Calculated properties

* Sc$_2$TiN$_2$ [Immm]: GGA-PBEsol ρ(300 K) for 8 nm × 8 nm wire 25.3 μΩ cm
* MgTi$_4$N$_5$ [Immm]: GGA-PBEsol ρ(300 K) for 8 nm × 8 nm wire 25.3 μΩ cm
* Ta$_2$Nb$_2$C$_3$ [C2/m]: GGA-PBEsol ρ(300 K) for 8 nm × 8 nm wire 32.6 μΩ cm
* RhCuGa$_2$ [Cmme]: GGA-PBEsol ρ(300 K) for 8 nm × 8 nm wire 62.6 μΩ cm
* TiNb4Mo3 [Pmmm]: GGA-PBEsol ρ(300 K) for 8 nm × 8 nm wire 19.6 μΩ cm
* dibarium nitride [R$\bar{3}$m]: GGA-PBEsol ρ(300 K) for 8 nm × 8 nm wire 103.2 μΩ cm
* L12 trinickel silicide: GGA-PBEsol ρ(300 K) for 8 nm × 8 nm wire 63.6 μΩ cm
* Sc$_2$PdCu$_2$ [I4/mmm]: GGA-PBEsol ρ(300 K) for 8 nm × 8 nm wire 17.7 μΩ cm
* BaCu$_2$Ge [Pmmn]: GGA-PBEsol ρ(300 K) for 8 nm × 8 nm wire 41.0 μΩ cm
* Ca$_2$Er$_3$Te$_6$ [C2/m]: GGA-PBEsol ρ(300 K) for 8 nm × 8 nm wire 75.2 μΩ cm
* Ca$_2$Pd$_2$In [C2/c]: GGA-PBEsol ρ(300 K) for 8 nm × 8 nm wire 38.0 μΩ cm
* B1 zirconium carbide: GGA-PBEsol ρ(300 K) for 8 nm × 8 nm wire 44.0 μΩ cm
* Ba$_2$CaGe$_2$N$_2$ [P2$_1$/m]: GGA-PBEsol ρ(300 K) for 8 nm × 8 nm wire 25.5 μΩ cm
* SrNiAl$_4$ [Pmma]: GGA-PBEsol ρ(300 K) for 8 nm × 8 nm wire 40.7 μΩ cm
* ordered Ta$_{0.5}$Nb$_{0.5}$C [R$\bar{3}$m]: GGA-PBEsol ρ(300 K) for 8 nm × 8 nm wire 26.4 μΩ cm
* YAl2 [Fd-3m]: GGA-PBEsol ρ(300 K) for 8 nm × 8 nm wire 57.8 μΩ cm